(101) surface of α-cristobalite SiO2 with 4.9 Q³ silanols/nm², band of the C-C stretch of CH3 bonded to C (mixed with the rock of CH3 bonded to C; skeletal bend at C bonded to three C and N; the highest in wavenumber of 3 such; 4 modes per cell) at the reacting site after the step O-H* + Mo(NtBu)2(NMe2)2 → O-Mo(NtBu)2(NMe2)* + HNMe2, cell area 1.6 nm² by PBEsol (remark: the product may have lower forms) → mean length of the stretching bonds 1.530 Å